DFT results

| compound | case | functional | remark | isotropic ⁶⁷Zn hyperfine coupling constant [MHz] | smallest-magnitude principal value of the ⁶⁷Zn hyperfine tensor [MHz] | ⁶⁷Zn hyperfine tensor eigenvalue of second-largest magnitude [MHz] | principal ⁶⁷Zn HFCC (largest in magnitude) [MHz] |
|---|---|---|---|---|---|---|---|
| amorphous indium gallium zinc oxide with an atomic ratio of In:Ga:Zn = 1:1:2 | Zn atom (neighbours O at 1.99, 2.03, 2.03 and 2.05 Å; H at 2.02 Å; nearest metal Zn at 2.87 Å; 2.02 Å from the defect) at an O vacancy holding one H (charge 0; as H on metal; the missing O was bonded to 1 In, 1 Ga and 2 Zn; nearest metals In at 1.6 Å, Zn at 2.3 Å, Zn at 2.4 Å, Ga at 2.4 Å and Ga at 3.5 Å) | LAK on r2SCAN geometries | not checked against measurements; a learned potential made the glass; the isotropic part lacks core polarization; this form is never the stable one in HSE06 | 14.6 | 12.7 | 13.9 | 17.2 |
| amorphous ternary oxide containing gallium and zinc in a mole ratio of 1 to 2 | Zn atom (neighbours O at 1.88 and 1.93 Å; H at 1.74 Å; nearest metal Ga at 2.55 Å; 1.55 Å from the defect) at an O vacancy holding one H (charge 0; as H on metal; the missing O was bonded to 2 Ga and 1 Zn; nearest metals Zn at 1.6 Å, Ga at 1.9 Å, Ga at 2.1 Å, Zn at 3.1 Å and Zn at 3.5 Å) | r²SCAN | not checked against measurements; a learned potential made the glass; the isotropic part lacks core polarization; this form is never the stable one in HSE06 | 49.2 | 36.1 | 37.3 | 74.3 |
| amorphous In-Ga-Zn oxide (In:Ga:Zn = 4:2:3) | Zn atom (neighbours O at 1.91, 1.95 and 2.09 Å; H at 1.68 Å; nearest metal In at 3.03 Å; 1.68 Å from the defect) at an O vacancy holding one H (charge 0; as H on metal; the missing O was bonded to 1 In, 1 Ga and 2 Zn; nearest metals Zn at 1.8 Å, Ga at 1.9 Å, Zn at 2.1 Å, In at 2.6 Å and Zn at 3.3 Å) | r²SCAN | not checked against measurements; a learned potential made the glass; it may ionize in a larger cell; the isotropic part lacks core polarization; this form is never the stable one in HSE06 | 5.5 | 3.3 | 4.3 | 8.9 |